First-principles data

[r2SCAN] TaMn3Pt12 (P4/mmm): incompressibility = 238 GPa